Simulation summary

- ordered WSi0.5Ge1.5 in Amm2, no. 38: DFT (LDA) (remark: doubtful: it includes the strain energy of another functional's geometry) formation energy from the elements -0.07 eV per atom
- Rh2SnPb3 in Pn-3m: MACE-MPA-0 (machine-learned potential) formation energy from the elements -0.12 eV per atom
- InSbTe2Se in P21/m, no. 11: rSCAN (remark: doubtful: it includes the strain energy of another functional's geometry) formation energy from the elements -0.20 eV per atom
- PtNi2Si in I4/mcm, no. 140: r²SCAN-L (remark: doubtful: it includes the strain energy of another functional's geometry) formation energy from the elements -0.42 eV per atom
- RuAuBi2O6 in R3: DFT-PBEsol formation energy from the elements -0.85 eV per atom
- ZrNb2CN2 in I4mm, no. 107: r²SCAN+SOC (remark: doubtful: it includes the strain energy of another functional's geometry) formation energy from the elements -1.26 eV per atom
- SrMgZn in P4/nmm, no. 129: AM05 formation energy from the elements -0.13 eV per atom
- TaVCo2Sb2 in P-4m2, no. 115: MACE-MPA-0 (machine-learned potential) formation energy from the elements -0.17 eV per atom
- ScPt5Si in P4/mmm: MACE-MPA-0 (machine-learned potential) formation energy from the elements -0.94 eV per atom
- K2HfF4Cl2 in C2/m, no. 12: DFT (LDA) (remark: doubtful: it includes the strain energy of another functional's geometry) formation energy from the elements -3.19 eV per atom
- V2TiSiC4 in P3m1, no. 156: DFT (r2SCAN) formation energy from the elements -0.13 eV per atom
- CaLaAuCu in F-43m, no. 216: DFT-PBEsol formation energy from the elements -0.43 eV per atom
- NaGeAs in P3m1, no. 156: SCAN+rVV10 formation energy from the elements -0.32 eV per atom
- V4IrAu in P4/mmm, no. 123: DFT-PBEsol formation energy from the elements -0.12 eV per atom
- TlCdRhCl6 in P312, no. 149: DFT-PBEsol formation energy from the elements -0.92 eV per atom
- NbPt in P2/m, no. 10: DFT (LDA) formation energy from the elements -0.70 eV per atom